Calculated properties

formula & space group & system & functional & remark & net spin magnetic moment per cell [Bohr magnetons] & largest atomic spin magnetic moment [Bohr magnetons] \\
\hline
cubic ordered LiZnAs$_{0.75}$P$_{0.25}$ & #215 & Ga$_{Zn}$ defect, doped with 6.25% gallium & PBE & doubtful: the moment doesn't fit the electron count, so bands are partly filled on this k-mesh & 0.748 & 0.144 \\